Calculated properties

formula; symmetry; case; functional; remark; result
AuAg5Zn6; #2; neutral Au on the Ag site (Au_Ag) (site 3 of 3), 24-atom supercell; PBEsol; -; largest shift of a host atom 0.082 Å
NiB; #141; (110) slab, film thickness 5.2 Å; r2SCAN; -; surface energy 1.67 J/m2
LaCu2O4; #88; neutral O vacancy (V_O), 28-atom supercell; r2SCAN; -; "density of states within about 0.4 eV of the Fermi level 0.228 states/eV per atom; spin polarisation near the Fermi level 44.20 %; net spin moment of the cell 4 μB; largest spin moment on one atom 0.508 μB"
Ba2Mg6In; #12; (100) slab, film thickness 5.3 Å; HISS; doubtful: it includes the strain energy of another functional's geometry; surface energy 0.50 J/m2
Hf3GeN2; P63/mmc; -; PBEsol; -; "elastic constant C33 318.2 GPa; elastic constant C44 135.1 GPa; Poisson's ratio (Hill average) 0.274"
CrFeCo2; #123; neutral Fe vacancy (V_Fe), pure-element reservoirs, 32-atom supercell; r2SCAN; doubtful: the run may have ended in a false, metastable or unconverged electronic or spin state; defect formation energy 6.85 eV
Cr23C6; #225; Zr atom occupying a Cr lattice site (Zr_Cr) (12-fold site), on 1 of 23 sublattice sites; HSE06; -; substitution energy -0.55 eV
EuZnSbF; #129; (100) slab, film thickness 8.5 Å; HSE12; -; largest spin moment on one atom 6.870 μB
ordered Sc0.625In0.375N; #10; neutral In vacancy (V_In) (site 2 of 2), pure-element reservoirs, 32-atom supercell; PET-MAD-S 1.6 (machine-learned potential); -; defect formation energy 5.17 eV
TiSn3SSe7; #6; -; rVV10; -; density of states within about 0.4 eV of the Fermi level 0.357 states/eV per atom
V2IrTe6; C2/m; (110) surface, 7.7 Å film; r2SCAN; -; work function 5.20 eV
ScPt5Pd2; #12; Au atom occupying a Pt lattice site (Au_Pt) (next to 8 Pt and 4 Sc), on 1 of 20 sublattice sites; HSE06; -; density of states within about 0.4 eV of the Fermi level 0.676 states/eV per atom
MoRu; #5; (100) slab, film thickness 7.0 Å; r2SCAN; -; surface energy 2.84 J/m2
ScIrGa2; #11; (001) slab, film thickness 9.6 Å; r2SCAN; -; work function 3.42 eV
Pt4S3Se3Te2; #8; -; LDA; -; density of states within about 0.4 eV of the Fermi level 0.341 states/eV per atom
CrB-type NbB; Cmcm; Ga substituting for B, 1 in 14; r2SCAN; doubtful: two programs disagree under PBEsol; substitution energy 2.38 eV
In4AlP2Sb3; #5; (100) slab, film thickness 4.9 Å; HSE06; doubtful: the run may have ended in a false, metastable or unconverged electronic or spin state; electron affinity 4.35 eV
LuCuAl; #157; neutral Al on the Cu site (Al_Cu) (6-fold site), pure-element reservoirs, 27-atom supercell; r2SCAN+SOC; doubtful; defect formation energy 0.53 eV
NbW2S5Te; #8; -; rVV10; -; "density of states within about 0.4 eV of the Fermi level 0.423 states/eV per atom; shear modulus (Hill average) 30.61 GPa; Young's modulus (Hill average) 76.69 GPa; Poisson's ratio (Hill average) 0.253"
HfZrGe2As2; P4mm; P substituting for As (5-fold site), 1 in 8; SCAN+rVV10; -; substitution energy -0.13 eV
Np2Ni2In; P4/mbm; (100) surface, 3.5 Å film; PBEsol; not the ground state; "mean distance to the nearest neighbour 2.484 Å; distance between the film's outermost nuclei 2.593 Å; shortest distance between two atoms 2.360 Å"
Ca2Zn3Ge; #26; -; PBEsol; -; density of states within about 0.4 eV of the Fermi level 0.377 states/eV per atom
LaMnIn5; #123; -; HSE06; -; "density of states within about 0.4 eV of the Fermi level 0.414 states/eV per atom; spin polarisation near the Fermi level -8.64 %; largest spin moment on one atom 4.276 μB"
RbLiTeCl6; #149; -; r2SCAN+SOC; -; mean electron mass 2.15 m_e
Ca4Au2Ge; #166; (10-11) slab, film thickness 12.9 Å; r2SCAN; -; "mean distance to the nearest neighbour 2.999 Å; distance between the film's outermost nuclei 11.73 Å; shortest distance between two atoms 2.887 Å"
Sc4Cu2ZnAl; #166; -; rev-vdW-DF2; doubtful: it includes the strain energy of another functional's geometry; energy of formation -0.36 eV/atom
Zr3Pd5; #123; neutral Zr on the Pd site (Zr_Pd) (site 2 of 3), 32-atom supercell; PBEsol; -; density of states within about 0.4 eV of the Fermi level 0.709 states/eV per atom
Fe3Co2; #139; (001) slab, film thickness 21.1 Å; PBEsol; -; "mean distance to the nearest neighbour 2.414 Å; distance between the film's outermost nuclei 19.60 Å; shortest distance between two atoms 2.389 Å"
Na3CrO4; I-42m; (100) surface, 7.5 Å film; r2SCAN+rVV10; doubtful: it includes the strain energy of another functional's geometry; surface energy 0.79 J/m2
Cs2Cu2SSe; #38; -; PBEsol; -; calculated band gap 1.46 eV
Zr6NbBi; #38; -; vdW-DF3-opt2; -; energy of formation -0.06 eV/atom
CaAg2SiSe4; #23; (100) slab, film thickness 3.5 Å; rev-vdW-DF2; -; calculated band gap 1.92 eV